Calculated properties

Compound, Space group, System, Functional, Remark, Result
"CH₂_ad → CH_ad + H_ad on TiSi₂(021) (C49 phase, Si termination, axes b > c > a)", -, -, harmonic transition-state theory on r2SCAN+rVV10//rev-vdW-DF2, the same calculation in rev-vdW-DF2 missed its lab check on barriers, "log10 of the forward rate coefficient in s⁻¹ at 200 °C 5.2; log10 of the forward rate coefficient in s⁻¹ at 300 °C 6.6; log10 of the forward rate coefficient in s⁻¹ at 400 °C 7.5; log10 of the reverse rate coefficient in s⁻¹ per surface site at 300 °C, for unit coverages of the reacting species 1.8"
reaction Al(C2H5)2(Cp)* → Al(C2H5)(Cp)* + C2H5* on Al/Rh-terminated RhAl(110), -, -, optB88-vdW//rev-vdW-DF2, the same calculation in rev-vdW-DF2 missed its lab check, reaction barrier measured from the adsorbed reactant 0.28 eV; TS energy vs. gas-phase reactant -2.06 eV
C incorporated interstitially at the interface of a commensurate heterostructure of tetragonal MoSi₂(110) and N-terminated WC-type TaN(0001), -, "one solute atom per 0.71 nm², matched at 4:9 surface cells, rotated by 0.1°, TaN strained by 2.8% and 2.5%", PBEsol, "not checked against measurements; an idealized interface, with no sites tried inside the TaN", energy of the solute at its most stable segregation site minus that at an interstitial site in bulk MoSi₂ -3.68 eV
diamond cubic Si, Fd-3m, "Ta on Si's site, charge 0, spin 1/2, about D2d symmetry, nucleus: Si with 4 Si at 2.36 Å, 6.66 Å from the atom with the most spin, mean of 8 alike", HSE06, the isotropic part lacks core polarization, isotropic hyperfine constant a(²⁹Si) -1.24 MHz; b(²⁹Si) (A∥ = a + 2b) -0.05 MHz
a-Si₃N₄ with 4.3 NH₂/nm² and 4.3 NH/nm², -, "Si atom (bonded to 2 H and I, and to N of the surface) of intact adsorbed SiH2I2, coverage 0.86 per nm²", r2SCAN ΔSCF on r2SCAN+rVV10 geometries, "its lab check passed, but had no case like this; one small patch, and a learned potential made the glass; the surface is metastable, as it has a lower form; partly dissociated, with a bond stretched by over 18%", "Si 2p3/2 core ionization energy (relative to the vacuum level of the surface with no adsorbate, calibrated using one experimental peak) 105.17 eV; EB(Si 2p3/2) − EB(substrate Si 2p3/2) -0.06 eV; Si 2p3/2 initial-state shift vs. the substrate line 0.12 eV; relaxation contribution to the Si 2p3/2 chemical shift with respect to the substrate peak -0.18 eV"
"thermal ALD of MoSi2 on Si-terminated tetragonal MoSi2(112) from Mo((CH3)3CN)2(N(CH3)2)2, then SiH4, then H2", -, "doses: 10 Pa for 2 s then 100 Pa for 10 s then 100 Pa for 10 s, with 5 s purges", a mean-field microkinetic model on RPBE//rev-vdW-DF2 (worse than guessing on published processes), "this model missed its lab check; growth from the precursor alone may be false; the model has no sink for the precursor's carbon, so any that stays limits growth; saturation is unsure, as dense layers rebuild the surface; no growth of MoSi2; that may be false, as this functional puts deposition too far uphill", net growth per cycle (GPC) of Mo at 400 °C 0.00 atoms/nm²; net growth per cycle (GPC) of Si at 400 °C 0.00 atoms/nm²
reaction Rh(cod)(Cp)* → Rh(cyclo[CCHCHCHCH])(cod)* + H* on Rh(211), -, "cod: 1,5-cyclooctadiene", RPBE//rev-vdW-DF2, -, TS energy vs. gas-phase reactant 0.66 eV
monoclinic hafnium oxide, -, "substitutional Sc on the Hf site, charge 0, spin 1/2, about C1 symmetry, nucleus: O with 2 Hf at 2.02 to 2.03 Å and 1 Sc at 2.14 Å, 2.75 Å from the atom with the most spin", r2SCAN on HSE06 geometries, "a lower, rearranged state exists", ¹⁷O quadrupolar coupling constant CQ 1.02 MHz; spin density integrated over the atom's Voronoi cell 0.050 electrons
"iridium (100) surface, bare before adsorption, with 20.4 × 10¹⁴ H atoms/cm² adsorbed", -, 1.18 nm² cell, r2SCAN+rVV10, -, "average Bader charge, before surface modification, on surface Ir atoms that receive 3 added H -0.06 e; ⟨q_Bader⟩ after modification, surface Ir coordinated by 3 added H 0.14 e; ⟨d(Ir–Ir)⟩ of the intact back bonds before modification for surface Ir bonded to 3 of the added H atoms 2.673 Å; mean bond distance from surface Ir carrying 3 added H to its back-bonded Ir neighbors, intact bonds, after modification 2.704 Å"
"OH- and H-covered (101̄0) face of AlN (one OH on each topmost aluminum, one H on each topmost nitrogen)", -, "etch step *Al + *OH + HCl(g) → *Al-Cl + H2O(g) (HCl turning OH into H2O), 0.93 nm² cell", rev-vdW-DF2//r2SCAN+rVV10, "not checked against measurements; a higher saddle may lie on the way; the saddle covers only a later part of the step; the surface is metastable, as it has a lower form", activation energy Ea referenced to the path's starting point 0.59 eV; barrier height relative to the separated reactants -0.08 eV
gas-phase negative ion formation via e⁻ + HfF₂(OH)₂ → HfF(OH)₂ + F⁻, -, -, PBE0-D3(BJ)//ωB97X-D3(BJ), not checked against measurements, thermochemical threshold at 0 K 3.54 eV
a-Al₂O₃ slab with 7.2 surface OH per nm², -, "reaction O-[C4H12NSi]* + AlMe2(OiPr) → O-AlMe(OiPr)* + [C4H12NSi]Me (AlMe2(OiPr) = isopropoxodimethylaluminium) at a full inhibitor layer of bis(dimethylamino)dimethylsilane (bound by SiMe2(NMe2)2 + H* → SiC4H12N* + C2H7N; 1.8 per nm²), less one molecule per cell,, 1.11 nm² cell, gas at 10 Pa", transition-state theory on optB88-vdW//r2SCAN+rVV10, "not checked against measurements; from a constrained structure, not a true saddle; one patch of a glass that a learned potential made; other bonds change too; the slab has a lower form; with estimated vibrations", base-10 logarithm of the unimolecular rate constant from the adsorbed state in s⁻¹ at 250 °C -4.1
cubic silicon carbide, No. 216, "shifted antiphase boundary on (110), after sliding sideways from the ideal structure, repeated every 30 Å", TASK on r2SCAN geometries, not checked against measurements; a shift away from the gap comes only from the repetition; not converged with the faults' spacing, "computed narrowing of the energy gap Eg 0.077 eV; ΔE_VBM (E_VBM minus that of the perfect crystal) 0.162 eV; conduction-band-edge shift with respect to the defect-free crystal, ΔE_CBM 0.085 eV"
the aqueous cleavage of the Si-N bond of SiH(OH)2-NHSiH3 (a cluster model of silicon nitride) by water (helped by H3PO4), -, "3 further explicit waters, etchant at 1 mol/L, associative path", r2SCAN-D4/SMD//B3LYP-D4, this method missed its lab check, "ΔG of the reactant complex vs. separated reactants (25 °C) 6.8 kJ/mol; Gibbs free energy change at 25 °C from the separated reactants to transition state 1 (Si-O bond-forming step) 39.9 kJ/mol; Gibbs free energy of the first intermediate (adduct) relative to the separated reactants at 25 °C 16.9 kJ/mol; Gibbs free energy change from the separated reactants to the second intermediate, an adduct, at 25 °C 6.4 kJ/mol; Gibbs free energy change from the isolated reactants to transition state 3 (silicon–nitrogen bond scission) at 25 °C 10.4 kJ/mol; relative free energy of the product complex (PC) at 25 °C, with the sum of the isolated reactants set to zero -38.4 kJ/mol"
tetragonal dimolybdenum nitride, No. 141, "randomly placed Mo vacancies, 12.0 per 100 lattice sites, or 18% of the Mo sites", r2SCAN on PBEsol geometries, "the perfect host distorts too; even the perfect host changes shape in PBEsol, so it may not keep this structure", density of states at the Fermi level 0.49 states/(eV atom)
hydroxylated (0001) slab of wurtzite ZnO (bridging OH: 5.6 nm⁻²), -, "Si atom (in ClH2Si; bonded to 2 H and Cl, and to O of the surface) of the adsorbed product of the step O-H* + SiH2Cl2 → O-SiH2Cl* + HCl, coverage 0.92 per nm²", HSE06 ΔSCF on r2SCAN+rVV10 geometries, "its lab check passed, but had no case like this; the slab has an unscreened polarization field; the slab's own field lowers the top's lines by roughly 0.2 eV against the substrate's; the product may have lower forms", "Si 2p3/2 core ionization energy (relative to the vacuum level of the surface with no adsorbate, calibrated using one experimental peak) 105.52 eV"
amorphous Ga-Zn oxide (Ga:Zn = 5:1), -, "Zn atom (bonded to 4 O; 3.69 Å from the defect) at interstitial H (charge -1; as H on metal; nearest metals Ga at 1.6 Å, Ga at 2.5 Å, Ga at 2.8 Å, Ga at 3.0 Å and Ga at 3.3 Å)", LAK on r2SCAN geometries, such values missed their lab check; a learned potential made the glass; usually not the lowest form at this charge, ⁶⁷Zn quadrupole coupling constant (C_Q) 27.4 MHz
the gas-phase dissociative ionization e⁻ + C2F3I → CFICF + F⁺ + 2 e⁻, -, parent molecule: trifluoroiodoethylene, PBE0-D3(BJ)//ωB97X-D3(BJ), -, thermochemical threshold at 0 K 22.72 eV
the gas-phase insertion ScBr3 + SiCl2 → Sc(SiBrCl2)Br2, -, -, ωB97X-D3(BJ), -, "Sc–Br bond distance (reacting bond, first reactant) 2.41 Å; first-reactant Mayer bond order for the Sc–Br bond that undergoes reaction 1.12; Hirshfeld charge of Sc in the first reactant 0.59 e"
PH3 adsorbed on Si-terminated MnP-type RhSi(011) (axes b < a < c), -, -, r2SCAN+rVV10//rev-vdW-DF2, the same calculation in rev-vdW-DF2 missed its lab check, "surface binding energy of the adsorbate, Eb (negative if bound) -1.24 eV"
Sr-doped monoclinic HfO₂ (P21/c) with Sr on 6.25% of cation sites and charge-compensating vacancies on 3.12% of O sites, -, "clamped to the polar phase's (111) plane at 0% biaxial strain, in its own lowest orientation, one quasi-random Hf30Sr2O62 cell", r2SCAN, not checked against measurements; the monoclinic phase is strongly distorted, "⟨ε^S⟩, static relative permittivity 22.7; static relative permittivity perpendicular to the film, strain fixed, long axis ~55° and twofold axis ~55° from the normal, normal in its acute angle 19.1; direction-averaged optical permittivity 4.42; smallest principal component of the clamped static dielectric tensor 16.8; intermediate principal static κ at fixed strain 21.5; ε_max^S (static, largest principal value) 29.7"
the reaction RuO3(OH)* + H* → RuO3* + H2O* on Ru(10-15), -, -, r2SCAN+rVV10//rev-vdW-DF2, this method puts whole depositions too far uphill, reaction energy with each species adsorbed separately 0.24 eV
gas-phase reaction SiH3(OEt) → SiH3 + OEt, -, -, PBE0-D3(BJ), -, Si-O internuclear distance to the outgoing ligand in the undissociated reactant 1.642 Å; summed Wiberg-Mayer bond order to the departing ligand 0.79; relaxed force constant (1/compliance constant) of the scissile bond 470 N/m; QTAIM charge of the leaving ligand in the reactant -0.82 e; vertical electronic dissociation energy (unrelaxed fragments) 461 kJ/mol
overall reaction IrCl(CO)₃ (g) + 2Al(CH₃)₃ (g) → IrAl (s) + Al(CH₃)₂Cl (g) + 3CO (g) + 4CH₃ (g), -, -, RPBE//rev-vdW-DF2, "this method missed its lab check, putting depositions too far uphill", electronic energy of reaction 5.72 eV; reaction free energy at 200 °C with each gas at 1 bar 2.07 eV; reaction free energy at 300 °C with each gas at 1 bar 1.41 eV; reaction free energy at 400 °C with each gas at 1 bar 0.76 eV